Calculated properties

Compound; Symmetry; Case; experiment; Theory; Remark; Result
BaPtPdIn2; P4/nmm; -; -; HSE06 hybrid DFT; doubtful: it includes the strain energy of another functional's geometry; formation energy -0.78 eV per atom
Pd3Au3Ga2; P-62m; -; -; PET-MAD-S 1.6 (machine-learned potential); without LO-TO splitting; highest zone-center phonon frequency 194 cm⁻¹
Sr2Au2Al; Fdd2; (100) surface, 5.4 Å film; -; r2SCAN meta-GGA; -; surface energy 0.74 J/m²
Na3H2I; Immm; -; -; DFT-LDA; -; mean electron effective mass 0.46 electron masses
TiV2; Fd-3m; neutral Va_Ti center, 24-atom simulation cell; -; r2SCAN+rVV10; -; density of states within about 0.4 eV of the Fermi level 1.397 states/eV per atom
HfSb2; I4/mcm; Zr_Hf center, site fraction 1/8; -; GAM; -; density of states within about 0.4 eV of the Fermi level 0.412 states/eV per atom
CdZn2O3; P2_1; neutral v_Zn center (site 1 of 2), 24-atom cell, chemical potentials of the pure elements; -; MACE-MPA-0 (machine-learned potential); -; formation energy 5.02 eV
Ta2AuAl; I4/mmm; -; -; PET-MAD-S 1.6 (machine-learned potential); -; formation energy -0.26 eV per atom
Ti4VFe5(101) surface; P4/mmm; 11.4-Å-thick slab; -; PET-OMat-S (machine-learned potential); -; surface energy 2.78 J/m²
NbSi3C4; Pm; neutral v_Si center (site 4 of 6), 32-atom simulation cell; -; r2SCAN meta-GGA; -; "mean outward shift of the defect site's first shell of neighbours 0.226 Å; largest shift of a host atom 0.454 Å"
La2AgAu; Pmn2_1; -; -; r2SCAN meta-GGA; -; mean distance from Ag to its 9 nearest neighbours 3.182 Å
VMo2; I4/mmm; neutral Va_Mo center, 27-atom simulation cell; -; HSE06 hybrid DFT; -; density of states within about 0.4 eV of the Fermi level 0.541 states/eV per atom
TiPt9Pd2; P4/mmm; neutral v_Pd center, 24-atom simulation cell; -; r2SCAN meta-GGA; -; density of states within about 0.4 eV of the Fermi level 0.989 states/eV per atom
BaMgAu2Zn2(10-10) surface; P-3m1; 15.6-Å-thick slab; -; r2SCAN meta-GGA; -; "mean distance to the nearest neighbour 2.756 Å; distance between the film's outermost nuclei 14.20 Å; shortest distance between two atoms 2.526 Å"
cubic double perovskite Ba2YMoO6(110) surface; -; 5.9-Å-thick slab; -; HSE06 hybrid DFT; doubtful: it includes the strain energy of another functional's geometry; surface energy 1.14 J/m²
La8Sn5Te; I-4; neutral Sn vacancy (site 2 of 2), 28-atom cell, from the pure elements; -; PET-OMAD-S (machine-learned potential); -; formation energy 2.31 eV
Zr2RhAu6; C2/m; (100) surface, 12.0 Å film; -; PET-OMat-S (machine-learned potential); -; surface energy 1.08 J/m²
PbSnS2; P2_1/c; In_Pb center, site fraction 1/8; undoped PbSnS2 (Pnma): optical gap = 1.05 eV; vdW-DF2; -; "theoretical widest gap near the Fermi level 0.783 eV; theoretical gap between filled and empty levels 0.000 eV"
CrFeRh4Ga2; P4/mmm; -; -; r2SCAN meta-GGA; -; "density of states within about 0.4 eV of the Fermi level 0.452 states/eV per atom; spin polarisation near the Fermi level 46.34 %; largest spin moment on one atom 3.446 μB"
LaAg2Al3; P6/mmm; -; -; r2SCAN-L; -; density of states within about 0.4 eV of the Fermi level 0.301 states/eV per atom
ordered Sn0.5Ge0.5Si2N4; Pm; -; -; r2SCAN meta-GGA; -; energy of mixing from SnSi2N4 and GeSi2N4 in the Pm structure 13.82 meV/atom
BeLa3LuS7; P6_3; Br_S center (site 1 of 3), site fraction 1/14; -; DFT (PBEsol); doubtful: the moment doesn't fit the electron count, so bands are partly filled on this k-mesh; "theoretical widest gap near the Fermi level 1.349 eV; theoretical gap between filled and empty levels 0.000 eV"
La2AgAl7; P4mm; -; -; r2SCAN meta-GGA; -; "lattice constant a 4.360 Å; lattice constant c 11.11 Å"
Ti2CGe; R-3m; neutral C_i center, 28-atom simulation cell; -; HSE06 hybrid DFT; -; density of states within about 0.4 eV of the Fermi level 0.384 states/eV per atom